Simulation summary

With r²SCAN, we obtain for TiBe4Zn intermetallic (Cmmm, no. 65) a formation enthalpy of -0.16 eV atom⁻¹.
With HSE06, we obtain for samarium iron molybdenum oxide (Sm2FeMoO6) (P2_1/c, no. 14) a formation enthalpy of -2.69 eV atom⁻¹.
Calculations on magnesium tungsten nitride (Mg3WN4) (I4/mmm, no. 139) with HSE06 yield a crystallographic density Dx of 6.60 g cm⁻³.
With r²SCAN, we obtain for potassium nickel telluride (KNi2Te3) (P-3m1, no. 164) a magnetic moment per atom of 0.00 μB per atom.
Calculations on cobalt manganese iron oxide (CoMnFeO4) (Imma, no. 74) with r2SCAN+U yield a magnetic moment per atom of 0.29 μB per atom.
Calculations on Cs2TlSbCl6 (R-3) with r2SCAN+rVV10 yield a crystallographic density Dx of 3.88 g cm⁻³, an E_compound − E_competing phases of 25 meV/atom and a cohesive energy per atom of 3.11 eV atom⁻¹.
Calculations on Li2BaSi2N4 (P2/m, no. 10) with HSE06 yield a formation enthalpy of -1.00 eV atom⁻¹.
With HSE06, we obtain for Cd3SeS2I4 (Pm) an average volume per atom of 43.3 Å³ per atom.
Calculations on MnNi3CuIn (R3m) with r²SCAN yield a crystallographic density Dx of 8.76 g cm⁻³, an E_compound − E_competing phases of 92 meV/atom, a cohesive energy per atom of 4.01 eV atom⁻¹ and a density of states at the Fermi energy of 0.70 per eV per atom.
Calculations on promethium lutetium oxide (PmLuO3) (Cm, no. 8) (gap: HSE06, wavelength: 589, thickness: 500) with an independent-particle absorption spectrum (PBE, shifted to HSE06's gap) (remark: 4f levels left out) yield a theoretical absorption onset relative to the band gap of 0.18 eV, a polarization-dependent absorption edge shift of 0.16 eV, an α(589 nm) of 0.00 per μm, a photovoltaic efficiency limit for an absorber thickness of 500 nm of 0.0 %, a RI at 589 nm of 2.08 and a birefringence Δn at 589 nm of 0.047.
Calculations on Ba3MgS4 (I-43m) with r²SCAN yield a crystallographic density Dx of 4.30 g cm⁻³, an E_compound − E_competing phases of 163 meV/atom and a cohesive energy per atom of 4.53 eV atom⁻¹.
With HSEsol, we obtain for cesium palladium bromide (Cs2PdBr5) (P4/mmm, no. 123) a magnetic moment per atom of 0.00 μB per atom.
With r2SCAN+rVV10, we obtain for Bi2PoS2 (P21/c) a formation enthalpy of -0.26 eV atom⁻¹.
With r2SCAN+rVV10, we obtain for TlI (F-43m) a crystallographic density Dx of 4.65 g cm⁻³, an E_compound − E_competing phases of 229 meV/atom and a cohesive energy per atom of 2.40 eV atom⁻¹. Measurements on TlI (Cmcm) find a density of 7.056 g/cm³ and a cohesive energy of 425 kJ/mol (heats of formation).
With r2SCAN+U+rVV10, we obtain for calcium iron oxide (Ca4FeO5) (R-3m, no. 166) a theoretical minimum vertical gap between the valence and conduction bands of 2.59 eV.
Calculations on GdPdGa2 (Cmcm) with r²SCAN yield a K0 of 104 GPa.